Computed values

[HSE06+D3(BJ)] Cs₂YAgF₆ (Fm3̄m): calculated Eg = 5.32 eV
[non-SCC DFTB+LJ (tight binding)] 3R-MoS2 (R3m), sheet, 3 layers: calculated Eg = 1.89 eV
[LDA] calcium carbide(001) slab (Cmcm), 4.8 Å film: calculated Eg = 0.00 eV
[vdW-DF-cx] In2SbBi (P4mm), sheet, 1 layer: calculated Eg = 0.00 eV